{"formula": "ScAuGe", "sg": "F-43m, cubic", "case": "-1.6% axial strain in the [111] direction", "xc": "hybrid DFT (HSE06)", "calculated band gap [eV]": 0.39}
{"formula": "Pt7Zn", "sg": "Fm-3m", "xc": "DFT (r2SCAN)", "calculated band gap [eV]": 0.00}